Computed values

CoSnF6 in R-3
functional: r2SCAN+U
bulk modulus K: 25 GPa